Simulation summary

Formula, Symmetry, Method, Result
Sc3MgGa2, P4/mmm, DFT-r2SCAN, Sc 3d PDOS at EF (states/eV/Sc atom) 0.88; Ga 4s PDOS at EF (states/eV/Ga atom) 0.006; Ga 4p PDOS at EF (states/eV/Ga atom) 0.16
Ca2CrMoO6, P2_1/c, r2SCAN+U, Cr 3d PDOS per atom integrated over occupied states 4.1; occupied Cr 3d band center relative to the valence band maximum -3.01 eV; Mo 4d PDOS per atom integrated over occupied states 3.5; occupied Mo 4d band center relative to the valence band maximum -5.12 eV; O 2p PDOS per atom integrated over occupied states 5.1; occupied O 2p band center relative to the valence band maximum -3.93 eV